Computed values

DFT (LDA) predicts that a neutral C vacancy in CSi3 (P-4m2) (32-atom cell) has a density of states within about 0.4 eV of the Fermi level of 0.253 states/eV per atom.
SCAN predicts that Al replacing Ge (Al(Ge)) (next to 2 Ge, 2 Pd and 4 Pt) in PdPt3Ge2Si2 (Pm, No. 6) (25% Al) has a density of states within about 0.4 eV of the Fermi level of 0.232 states/eV per atom.
DFT (PBEsol) gives Mn2ZnTe3 (P-3m1) a density of states within about 0.4 eV of the Fermi level of 0.575 states/eV per atom, a spin polarisation near the Fermi level of -12.37 % and a largest spin moment on one atom of 3.781 μB.
rev-vdW-DF2 gives Mn replacing Ti (Mn(Ti)) (site 1 of 2) in MoTaTi2Se8 (Pmm2, No. 25) (1 in 4) a density of states within about 0.4 eV of the Fermi level of 0.457 states/eV per atom, a spin polarisation near the Fermi level of -15.61 %, a net spin moment of the cell of 2.921 μB and a largest spin moment on one atom of 2.648 μB.
DFT (PBE) predicts that Ni7CoNb3 (Cm, No. 8) has a density of states within about 0.4 eV of the Fermi level of 0.683 states/eV per atom and an energy of mixing from Nb3Co8 and Nb3Ni8 in the C2/m structure of -5.125 meV/atom.
DFT (PBEsol) gives the neutral Mo vacancy (V(Mo)) (site 2 of 2) in MoN (P63/mmc, No. 194) (32-atom cell) a density of states within about 0.4 eV of the Fermi level of 0.400 states/eV per atom.
DFT (LDA) gives HfZrAs4 (Pmn21) a density of states within about 0.4 eV of the Fermi level of 0.174 states/eV per atom.
TPSS gives Si5C3Ge2 (Cm, No. 8) a density of states within about 0.4 eV of the Fermi level of 0.201 states/eV per atom.
DFT (PBE) predicts that Sc2CN (P4/mmm) has a density of states within about 0.4 eV of the Fermi level of 0.441 states/eV per atom, a shear modulus (Hill average) of 111.0 GPa, a Young's modulus (Hill average) of 274.3 GPa, an energy of mixing from ScN and ScC in the Fm-3m structure of 32.1 meV/atom, a Poisson's ratio (Hill average) of 0.236 and a longitudinal speed of sound in a polycrystal of 8.997 km/s.
DFT (LDA) predicts that HfTiCN (R3m, No. 160) has a density of states within about 0.4 eV of the Fermi level of 0.305 states/eV per atom.
revPBE gives As replacing Ge (As(Ge)) in zincblende Sn0.5Ge0.5 (25% As) (remark: doubtful) a density of states within about 0.4 eV of the Fermi level of 0.268 states/eV per atom.
WC gives In substituting for Si (site 3 of 4) in Si6C5Ge (Pmm2) (1 in 24) a density of states within about 0.4 eV of the Fermi level of 0.055 states/eV per atom.